First-principles data

ZnB2C8N8 (space group P-3m1, #164) by r2SCAN+rVV10 => E_form 0.2 eV/atom
LiNpRh2 (space group Fm-3m) by r²SCAN => magnetic moment 0.9 μB/atom
CuCrSe2 (copper chromium selenide) (space group R3m, #160) by HSE06 => computed bandgap energy 0.9 eV
tetradymite-type Bi2Te2Se (space group R-3m, #166) by r2SCAN+D4 => G 17 GPa, Young's modulus of elasticity 42 GPa
CdAs2 (space group I4122) by r2SCAN+rVV10 => mean atomic volume 25 Å3/atom
ZnLi2GeO4 (space group Pc, #7) by r²SCAN => K0 91 GPa
La-Rh-Au compound La2RhAu (space group P2_1/m, #11) by Meep, on r2SCAN => extinction ratio of the wire-grid polarizer at 365 nm 27.8 dB, wire-grid pass-axis transmission (365 nm) 67 %
Ti4Pb2O9F2 (space group C2/m, #12) by r2SCAN+U => E_form -3.0 eV/atom